Calculated properties

r2SCAN run on Y2Mn3Se3Br6 [R3c] finished: shear modulus = 6 GPa, E-modulus = 16 GPa
r2SCAN run on PbGe2O6 [P21212, no. 18] finished: net spin moment = 0.00 μB per atom